{"formula": "amorphous TiO₂–Bi₂O₃ (83 mol% TiO₂, 17 mol% Bi₂O₃)", "xc": "r²SCAN+rVV10", "remark": "a learned potential made the glass", "Cahill–Pohl κ_min at room temperature [W/(m K)]": 0.90, "Cahill–Pohl κ_min in the high-temperature limit [W/(m K)]": 1.0, "longitudinal speed of sound [km s⁻¹]": 4.77, "transverse sound velocity [km s⁻¹]": 2.52}
{"formula": "amorphous C74H19B7 at 2.886 g/cm³", "xc": "r²SCAN+rVV10", "remark": "a learned potential made the glass; the glass is under strong stress", "harmonic specific heat at 100 K [J/g·K]": 0.0649, "harmonic specific heat at 150 K [J/g·K]": 0.182, "harmonic specific heat at 200 K [J/g·K]": 0.340, "harmonic specific heat at 250 K [J/g·K]": 0.521, "harmonic specific heat at room temperature [J/g·K]": 0.708, "harmonic specific heat at 400 K [J/g·K]": 1.06}
{"formula": "amorphous ZnO–Ga₂O₃ (67.5 mol% ZnO, 32.5 mol% Ga₂O₃)", "xc": "r²SCAN+rVV10", "remark": "a learned potential made the glass; this method failed its lab check; its conductivities tend to be low", "κ_AF at 100 K [W/(m K)]": 0.477, "κ_AF at 150 K [W/(m K)]": 0.611, "κ_AF at 200 K [W/(m K)]": 0.698, "κ_AF at 250 K [W/(m K)]": 0.758, "κ_AF at 400 K [W/(m K)]": 0.850, "κ_AF at 500 K [W/(m K)]": 0.877}
{"formula": "amorphous Ta₂O₅-SiO₂-Nb₂O₅ (molar ratio 69.6:26.1:4.3)", "xc": "r²SCAN", "remark": "a learned potential made the glass", "total dielectric constant (electronic + ionic)": 14.681}